Calculated properties

- Ti-substituted Hf<sub>0.5</sub>Zr<sub>0.5</sub>O<sub>2</sub> with the tetragonal P42/nmc structure and an Ti cation fraction of 37.5%, fully relaxed, single Ti<sub>12</sub>Hf<sub>10</sub>Zr<sub>10</sub>O<sub>64</sub> SQS: r2SCAN+rVV10 (remark: this method missed its lab check; the tetragonal cell is distorted, and is tetragonal only on average) mean static permittivity (at fixed strain) 45.6, lowest principal static permittivity (at fixed strain) 20.9, middle principal static permittivity (at fixed strain) 46.6, highest principal static permittivity (at fixed strain) 69.1